Calculated properties

HSE06 run on ilmenite NiTiO3, Bi_Ti center, 12.5% Bi doping (remark: not the ground state) finished: computed widest gap in the density of states around EF = 1.691 eV, computed energy gap between occupied and unoccupied states = 1.131 eV, total spin moment per cell = 15 μB, largest local magnetic moment (spin contribution) = 1.719 μB